First-principles data

| crystal | symmetry | system | method | remark | result |
|---|---|---|---|---|---|
| monoclinic HfO2 | P21/c | La on Hf's site next to Si on Hf's site, charge -1 | r2SCAN meta-GGA | - | average Bader charge of 2 O atoms 3.6 Å from the defect center -1.33 e; Bader atomic charge at a single O site (distance to defect centre: 3.7 Å) -1.29 e; Bader atomic charge at a single Hf site (distance to defect centre: 3.8 Å) 2.62 e; Bader atomic charge at a single O site (distance to defect centre: 3.9 Å) -1.35 e; Bader atomic charge at a single O site (distance to defect centre: 4.1 Å) -1.32 e; Bader atomic charge at a single Hf site (distance to defect centre: 4.5 Å) 2.64 e |
| bare β-Ga2O3 (010) surface | - | surface O atom (bonded to 2 Ga, and to Si of the adsorbate; 0.2 Å above the adsorbate-free surface's top heavy atom) beside reacted SiMe3Cl (split into C3H9Si (on O) and Cl (on Ga)), coverage 0.73 per nm² | r2SCAN on r2SCAN+rVV10 geometries | the surface is metastable, as it has a lower form; other products may be lower | Bader charge on O in the ground state -1.46 e; QTAIM charge of O in the presence of the core hole, including the hole's charge -0.87 e |